formula	space group	case	functional	remark	surface energy γ [J/m2]
L10 VIr	P4/mmm	(101) surface, 4.4 Å film	HSE06 hybrid DFT	doubtful: it includes the strain energy of another functional's geometry	2.53
MgCdSSe(010) surface	Cm	10.4 Å thick	PET-OMAD-S (machine-learned potential)	-	0.41
CsAlSe2	Ama2	(110) surface, 11.0 Å film	N12-SX	doubtful: it includes the strain energy of another functional's geometry	0.42
CuAu2Te4(001) surface	C2/m	12.1 Å thick	HSE06 hybrid DFT	doubtful: it includes the strain energy of another functional's geometry	0.06
TiIr(010) surface	Cmcm	4.1 Å thick	r2SCAN+SOC	doubtful: it includes the strain energy of another functional's geometry	2.36
LiAg3Cl4	I-42m	(100) surface, 5.8 Å film	r2SCAN meta-GGA	-	0.34
Y4IrAg3(110) surface	P4/mmm	9.9 Å thick	r2SCAN meta-GGA	-	1.05
PtNi3(10-10) surface	R-3m	5.3 Å thick	HSE06 hybrid DFT	doubtful: it includes the strain energy of another functional's geometry	1.80